compound & symmetry & case & theory & result \\
\hline
hexagonal Y$_2$Ni$_2$Te & P-6m2 & (0001)-plane biaxial strain: -2% & revTPSS & density of states within about 0.2 eV of the Fermi level 1.121 states/eV per atom \\
tetragonal SrMgAu$_2$ & P4/mmm & lattice fixed to that of CaMgAu$_2$ & GGA-PBEsol & resistivity times mean free path, ρλ (along c) 9.669 10⁻¹⁶ Ω m² \\
Mg3Cu2Pb & P4/mmm & - & r²SCAN & volume 18.7 Å³ per atom \\
tetragonal Co$_2$PdAl$_3$ & P4/mmm & - & GGA-PBEsol & volume 12.2 Å³ per atom \\
orthorhombic Ba$_4$BiAsO$_8$ & Cmmm & +0.75% uniaxial deformation along [100] & r2SCAN-L & volume 16.8 Å³ per atom \\
MgAl2Se4 & I-42m & -1.5% biaxial strain in the (001) plane & GGA-PBEsol & static dielectric constant 8.3 \\
tetragonal Cu$_4$BP & P4/mmm & - & GGA-PBEsol & lowest optical phonon at the zone centre (negative if imaginary) 112.5 cm⁻¹; resistivity from phonons at 300 K (in the basal plane) 7.251 μΩ cm; resistivity from phonons at 300 K (along c) 9.887 μΩ cm; electron-phonon coupling constant λ 0.402; electrons' mean free path at 300 K 9.311 nm \\
BeCN2 & I-4m2 & +4.5% biaxial strain in the (001) plane, other dimensions held & HSE & calculated band gap 5.23 eV \\
tetragonal Ca$_2$SrZr$_2$O$_7$ & I4/mmm & - & GGA-PBEsol & hole mass (harmonic mean over directions) 1.344 m_e \\
tetragonal WCo$_3$Al$_2$ & P4/mmm & (001)-plane biaxial strain: -0.75% & GGA-PBEsol & lowest optical phonon at the zone centre (negative if imaginary) 126.2 cm⁻¹ \\
Ta3GeC & Cmcm & - & PET-OMAD-S (machine-learned potential) & lowest optical phonon at the zone centre (negative if imaginary) 80.95 cm⁻¹ \\
tetragonal Re$_3$Si$_4$ & I4/mmm & pressure: 8 GPa & r²SCAN & change in volume -2.713 % \\